First-principles data

compound, symmetry, system, theory, remark, result
anatase (titania), -, "Li interstitial (Li_i), in the lowest-energy configuration along its migration path", DFT-PBEsol, not checked against measurements, "lowest principal value of the elastic dipole (positive if it expands the crystal) (charge +1, Fermi level at the valence band top) 2.7 eV; middle principal value of the elastic dipole (positive if it expands the crystal) (charge +1, Fermi level at the valence band top) 5.2 eV; highest principal value of the elastic dipole (positive if it expands the crystal) (charge +1, Fermi level at the valence band top) 5.2 eV"
MoCl4(ads) → MoCl3(ads) + Cl(ads) on Mo(110) at an O precoverage of 10.7 nm⁻², -, cell cross-section 1.12 nm^2, RPBE//rev-vdW-DF2, it may split as it lands; a ligand has nearly left the adsorbed molecule; the layer has a lower arrangement that the search missed, activation barrier from the adsorbed reactant 0.05 eV
the gas-phase dissociation CF3Cl → CF2Cl + F, -, -, ωB97M-V//ωB97X-D3(BJ), not checked against measurements, bond dissociation energy at 0 K 5.29 eV
a-GaZnO (Ga:Zn = 1:1), -, "O atom (bonded to 3 Ga; 2.50 Å from the defect) at an O vacancy holding one H (charge -1; as H on metal; the missing O was bonded to 3 Ga; nearest metals Ga at 1.8 Å, Ga at 1.9 Å, Ga at 2.3 Å, Zn at 3.1 Å and Zn at 3.2 Å)", LAK on r2SCAN geometries, "such values missed their lab check; a learned potential made the glass; metals trap two of the electrons, and in HSE06 such forms are almost never as stable as charge +1", quadrupole coupling C_Q of ¹⁷O 4.92 MHz
the CsCl-type RuAl(110) / about 10 Å of melt-quenched TiN / CsCl-type RuAl(110) junction, -, "the lowest in energy of 3 small samples, listed from the bottom up, close-packed rows parallel", DFT-PBEsol, the same calculation in r2SCAN missed its lab check; a learned potential made the glass, rigid work of separation (at the weakest rigid cut) 4.47 J/m²; relaxed work of separation (at the weakest rigid cut) 2.93 J/m²; rigid work of separation (between the lower RuAl and the TiN) 4.46 J/m²; rigid work of separation (between the TiN and the upper RuAl) 4.47 J/m²
ε-hafnium(II) hydride, -, relaxed using the r2SCAN functional, LAK + Boltzmann transport with a constant mean free path, the same calculation in r2SCAN missed its lab check, apparent carrier density from the size of the mean Hall coefficient at 295 K 1.57 ×10²² cm⁻³; Hall mobility at 295 K per nm of mean free path 2.16 cm²/(V s)
wurtzite gallium(III) nitride, P6_3mc, "F interstitial (F_i), total magnetization (μB): 0 for q = +1, 1 for q = 0", DFT (r2SCAN), one charge is never the lowest (negative U); from an extrapolated curve; such values missed their lab check, "relaxation energy (charge +1, from the geometry of charge 0) 1.17 eV; relaxation energy (charge 0, from the geometry of charge +1) 3.11 eV"
gas-phase dissociative ionization e⁻ + MoO(NMe2) → MoO + NMe2⁺ + 2 e⁻, -, -, PBE0-D3(BJ)//ωB97X-D3(BJ), "not checked against measurements; a ground state's spin is unsure; the ion is taken intact, though it has a lower isomer", thermochemical threshold energy at 0 K 12.20 eV